Calculated properties

With PBEsol, we obtain for Rb2PdS2 in Immm a polycrystalline shear modulus in the Voigt-Reuss-Hill approximation of 17.77 GPa, an E_VRH of 45.71 GPa, a Poisson's ratio (Hill) of 0.286, a v_L (polycrystal) of 3.659 km/s and an aggregate shear-wave velocity V_S of 2.003 km/s.